Simulation summary

- pristine AlN (10-10) facet, surface N atom (bonded to 3 Al, and to Hf of the adsorbate; 0.1 Å above the adsorbate-free surface's top heavy atom) beside intact adsorbed Hf(NMe2)4, θ = 0.59 nm⁻²: r²SCAN on r²SCAN+rVV10 geometries (remark: partly dissociated, with a bond stretched by over 18%) Bader charge of N (ground state) -2.25 e, Bader charge of N (with the core hole, counting its charge) -1.70 e